DFT results

Compound, Symmetry, Case, Theory, Remark, Result
Mo, Im-3m, "in shear on (123) along [11-1], other stresses relaxed", RPBE, the same calculation in r2SCAN missed its lab check, ideal shear strength τ_max (first peak of true stress vs. strain) 16.6 GPa
single interstitial Nb atom in a-Ta4N5, -, "largest-void insertion with ionic relaxation, mean of the per-site values", r2SCAN, a learned potential made the glass, q_Bader(Nb) at the energy minimum 1.47 e; Bader volume of Nb at its equilibrium site 13.2 Å3; local magnetic moment of Nb in the relaxed position 0.0 μB; shortest interatomic distance from Nb after relaxation 2.14 angstrom
amorphous In-Ga-Zn oxide (In:Ga:Zn = 1:3:2), -, "H atom (of a hydroxyl; nearest O at 0.967 and 2.35 Å; its O has Zn at 2.03 Å (which has 5 O), In at 2.11 Å (6 O), Zn at 2.23 Å (6 O)) at interstitial H (charge +1; as a hydroxyl; nearest metals Zn at 2.4 Å, In at 2.4 Å, Zn at 2.5 Å, Zn at 2.7 Å and Zn at 2.7 Å)", HSE06 on r2SCAN geometries, "such values missed their lab check, which had only other elements; a learned potential made the glass", ²H quadrupole coupling constant C_Q 0.300 MHz; electric field gradient asymmetry parameter 0.04
polar orthorhombic (Pca21) HfO2 with Cr on 6.25% of the cation sites and compensating vacancies on 1.56% of the O sites, -, "stress-free, one quasi-random Hf30Cr2O63 cell", PBEsol, not checked against measurements, bulk modulus K (VRH) 207 GPa; shear modulus (Voigt–Reuss–Hill average) 103 GPa